compound; symmetry; system; method; remark; result
monoclinic Ga5AlSbAs5; Pm; -; PET-OMat-S (machine-learned potential); -; compression modulus 56 GPa
monoclinic titanium hafnium molybdenum carbide Ti2HfMoC4; C2/m; +2.4% uniaxial strain along [010], other dimensions held; DFT-r2SCAN; -; "D(E) averaged from about 0.2 eV below to about 0.2 eV above EF 0.318 states/eV per atom; total energy per atom referenced to zero strain 9.840 meV/atom; uniaxial stress (tension positive) 12.19 GPa"
monoclinic titanium aluminum silicide Ti4AlSi3; Pm; -0.8% biaxial strain in the (010) plane; DFT-r2SCAN; -; atomic volume 15.1 A^3/atom
V4GaO8; F-43m; -; DFT-r2SCAN; -; D(E) averaged from about 0.4 eV below to about 0.4 eV above EF 0.590 states/eV per atom
B1 SiC; -; -; r2SCAN+D3(BJ); -; "D(E) averaged from about 0.2 eV below to about 0.2 eV above EF 0.101 states/eV per atom; ΔE relative to Pmma 280.8 meV/atom"
rhombohedral Fe-Co compound Fe4Co; R-3m; -2.4% biaxial strain in the (0001) plane; DFT (LDA); doubtful; D(E) averaged from about 0.2 eV below to about 0.2 eV above EF 1.529 states/eV per atom
NbW3O8; Cmmm; +3% uniaxial strain along [001]; vdW-DF-cx; doubtful: the cells may differ in a second way, such as a distortion that only some of them made, so their differences needn't come from the stated change; D(E) averaged from about 0.4 eV below to about 0.4 eV above EF 0.397 states/eV per atom
orthorhombic GaAlNP; Pmc21; -; DFT-PBEsol; -; "cell parameter a 3.505 Å; unit-cell edge length b 6.039 Å; c-axis lattice parameter 5.686 Å; volumetric mass density 3.910 g/cm3; nearest-neighbor distance averaged over all atoms 2.041 Å"
tetragonal Ru-Rh-Co-Al compound RuRh2CoAl4; P4mm; -2.25% biaxial strain in the (001) plane; DFT-PBEsol; -; "cell parameter a 2.876 Å; c-axis lattice parameter 11.94 Å; volumetric mass density 7.961 g/cm3; nearest-neighbor distance averaged over all atoms 2.504 Å; smallest first-neighbour distance of cobalt 2.445 Å; longest Co–X distance (X = first-shell neighbor) 2.485 Å"
hexagonal ScB5N6; P-62m; -; DFT (LDA); -; calculated minimum direct band gap 2.253 eV
orthorhombic zirconium titanium niobium nitride Zr2Ti2NbN5; Immm; -; DFT-PBEsol; -; longest Ti–X distance (X = first-shell neighbor) 2.204 Å
CuCd3Zn4O8; Cm; -; DFT-PBEsol; -; "D(E) averaged from about 0.4 eV below to about 0.4 eV above EF 0.221 states/eV per atom; spin polarization near EF -68.98 %; largest single-site spin moment (m_max) 0.556 μ_B"
tetragonal copper tantalum vanadium selenide Cu6TaVSe8; P-4m2; +1% biaxial strain in the (001) plane; DFT-PBEsol; -; conduction-band effective mass 1.34 mₑ
AgCrS2; R3m; -1% uniaxial strain along [0001]; r2SCAN+rVV10; -; magnetic moment per atom 0.75 μB per atom
CrOBr; -; nanosheet, -3% biaxial strain in its plane; DFT-r2SCAN; -; ionisation energy 5.55 eV
GeP; -; nanosheet, -2.4% biaxial strain in its plane; GLLB-SC; doubtful; conduction-band effective mass 0.90 mₑ
SnGeSi2O8; Cmm2; -3% biaxial strain in the (001) plane, other dimensions held; DFT-PBE; -; "hole effective mass (harmonic mean over directions) 1.412 mₑ; total energy per atom referenced to zero strain 26.06 meV/atom; half-trace of the in-plane stress tensor (compression negative) -15.88 GPa"
monoclinic Y4SiO8; C2/m; at 1.5 GPa; vdW-DF-C09; -; atomic volume 13.4 A^3/atom
trigonal Ge2Ga2Te5; P-3m1; +3% biaxial strain in the (0001) plane; DFT (LDA); doubtful; D(E) averaged from about 0.2 eV below to about 0.2 eV above EF 0.369 states/eV per atom
monoclinic ordered GaP0.5As0.5; Pm; -; DFT-PBEsol; without LO-TO splitting; highest optical phonon frequency at Γ 361 1/cm
monoclinic CSi2; Cm; -; DFT-PBE; -; D(E) averaged from about 0.4 eV below to about 0.4 eV above EF 0.242 states/eV per atom
Cs2HgS; Fm-3m; -; DFT-PBEsol; -; static dielectric constant κ 24.2
Nb2Mo2S5Se3; -; nanosheet; rSCAN; -; workfunction 5.98 eV
tetragonal Fe-Co-Pt-Cu compound Fe5Co6Pt2Cu; P4mm; -; DFT-r2SCAN; -; magnetic moment per atom 1.87 μB per atom